Crystal & System & Method & Remark & Rising-edge energy at 0.25 Mb in the O K-edge absorption spectrum [eV] & E_centroid (O K-edge XAS, 528–548 eV) [eV] & O K-edge NEXAFS peak position (1st of 3) [eV] & E_peak (O K-edge XAS, 2nd of 3 peaks) [eV] & E_peak (O K-edge absorption, peak 3 of 3) [eV] \\
\hline
low-density a-InGaZnO4 (ρ = 5.53 g/cm³) & O atom (neighbours Ga at 1.90 Å (which has 4 O), Zn at 1.96 Å (5 O), In at 2.07 Å (4 O); 2.66 Å from the defect) at an O vacancy (charge 0; the missing O was bonded to 4 In; nearest metals In at 2.0 Å, In at 2.1 Å, In at 2.5 Å, In at 2.5 Å and Ga at 3.5 Å), 1 eV broadening, energies calibrated against the measured ZnO peak & r2SCAN with a full core hole & such values missed their lab check; a learned potential made the glass & 531.47 & 538.33 & 534.8 & 537.2 & 546.4 \\